When (HF)(H₂O)(CH₃OH) as modeled is calculated with counterpoise-corrected MP2/CBS with CCSD(T) correction for pairs and strains, the E_b per molecule is 25.6 kJ mol⁻¹.